Computed values

the gas-phase dissociative electron attachment e⁻ + GeMe3(acac) → GeMe2(acac) + CH3⁻ (acac: acetylacetonato) was studied in ωB97M-V//ωB97X-D3(BJ) (remark: not checked against measurements), where its thermochemical reaction threshold ΔE(0 K) equals 2.47 eV.
The mean line of the regular O atoms inside the amorphous InGaZn4O7 in a stack of Al$_2$O$_3$ on InGaZn$_4$O$_7$ (both amorphous) was studied in PBEsol on HSE06 geometries (remark: one small model of the interface), where its atom-to-atom standard deviation σ of the O 1s chemical shift (initial state) equals 0.35 eV.
Within DFT-LDA, the polar Pca2₁ phase of ZrO$_2$ with 6.25 cat.% Si (single-domain (001) epitaxial film at -3% in-plane biaxial strain, single Zr$_{30}$Si$_2$O$_{64}$ SQS, 1 ∥ long axis, 3 ∥ polarization defined relative to the fluorite phase) (remark: not checked against measurements; functionals disagree widely) is found to have a piezoelectric constant e$_{33}$ of -0.40 C m⁻².
the gas-phase dissociation SiH3(hfac)⁺ (in loosely held pieces) → SiH3 + hfac⁺ (rearranged) (hfac: hexafluoroacetylacetonato) was studied in ωB97M-V//ωB97X-D3(BJ) (remark: not checked against measurements), where its ΔE of dissociation at 0 K equals 4.94 eV.
Within HISS, the In–vacancy complex (In$_\text{Hf}$–V$_\text{O}$) in monoclinic HfO$_2$ (#14) (O site type: 3 × Hf at mean 2.08 Å, spin polarization 1 μB at q = 0 and 0 μB at q = -1) (remark: one charge is never the lowest (negative U); one vibration describes it poorly; the host also self-traps holes; such barriers missed their lab check, and real ones can be far lower) is found to have a height of the crossing point above the initial-state minimum in the configuration coordinate diagram, hole capture at q = -1 of 1.59 eV and a Marcus-theory energy barrier to hole capture, initial charge -1 of 0.86 eV.
the gas-phase abstraction Ru(cymene)(chd) + OH → Ru(cyclo[C(CH(CH3)2)CHCHC(CH2)CHCH])(chd) + H2O (chd: 1,3-cyclohexadiene, cymene: p-cymene) was studied in ωB97M-V//ωB97X-D3(BJ), where its Eckart transmission coefficient for the highest-energy transition state at 100 °C equals 1, its Eckart transmission coefficient for the highest-energy transition state at 200 °C equals 1, its Eckart transmission coefficient for the highest-energy transition state at 300 °C equals 1 and its Eckart transmission coefficient for the highest-energy transition state at 400 °C equals 1.
the reaction SiCl2OCH(CH2N(CH3)2)(CH3)* → dmap* + SiCl2* on Ni/Si-terminated NiSi(010) (axes b < a < c) (dmap: 1-dimethylamino-2-propoxide) was studied in rev-vdW-DF2, where its transition-state O–Si bond length for the bond being broken equals 2.91 Å, its abs(ν$_{imag}$) at the TS, rigid slab equals 9 cm^-1, its transition-state net Bader charge of the adsorbate equals -0.72 e and its ZPVE correction to the forward barrier height equals -0.05 eV.
aqueous-phase Si–O bond scission in the SiO$_2$ model cluster SiF$_3$-OSiH$_3$ by H2O with the assistance of F⁻ (microsolvated by 3 extra waters, 1 mol/L etchant, associative route, not the most favorable path found) was studied in r²SCAN-D4/SMD//B3LYP-D4 (remark: this method missed its lab check; rough, as a constrained structure stands in for a saddle), where its free energy of activation ΔG$_{act}$ (25 °C, max. rise from reactants or any prior minimum) equals 65.1 kJ/mol.
Within transition-state theory on RPBE with PBEsol's prefactor, a single Ru adatom at a B step (with a triangular microfacet), with Mn in every third site of its edge, of Ru(0001) (remark: the same calculation in r2SCAN+rVV10 missed its lab check on barriers; the saddle is unconfirmed; functionals disagree on its spin; the added element's arrangement is assumed) is found to have a Γ$_{hop}$ per path for step descent at 25 °C of 3.0 s⁻¹, a Γ$_{hop}$ per path for step descent at 100 °C of 730 s⁻¹, a Γ$_{hop}$ per path for step descent at 250 °C of 380000 s⁻¹ and a Γ$_{hop}$ per path for step descent at 400 °C of 1.2e+07 s⁻¹.
a free-standing (111) film of 5 cation layers cut from cubic P-43m ZrO2 (at +3% biaxial strain, bare, held to its symmetry) was studied in r²SCAN+rVV10 (remark: the same calculation in HSE06 missed its lab check; keeps its phase only while its symmetry is held; the k-mesh can miss a band edge), where its ionization energy from the bulk VBM at the positive polar surface equals 7.38 eV and its ionisation potential from the bulk valence band maximum at the negatively polarised face equals 7.29 eV.
Within HSE06 on r²SCAN geometries, an O atom (bonded to 1 Ga and 2 Zn; 1.73 Å from the defect) at interstitial H (charge +1; as a hydroxyl; nearest metals Ga at 2.4 Å, Zn at 2.4 Å, Zn at 2.4 Å, Zn at 2.7 Å and Zn at 2.9 Å) in amorphous Ga-Zn oxide (Ga:Zn = 1:2) (remark: such values missed their lab check; a learned potential made the glass; includes a lasting rearrangement of the glass) is found to have a ¹⁷O quadrupole coupling C_Q (eQV_zz/h) of 3.70 MHz.
Within HSE06 on r²SCAN geometries, Si (Fd-3m) with Ga on 1.85% of the Si sites (9.2×10²⁰ cm⁻³) (periodic array of neutral dopants, at the undoped r2SCAN lattice, no spin-orbit coupling) (remark: this method missed its lab check) is found to have an optical effective mass of the undoped host at the same hole concentration in the rigid-band approximation of 0.376 m_0 and an unscreened free-carrier plasma energy from rigid emptying of the undoped host's valence bands to the same hole concentration of 1.84 eV.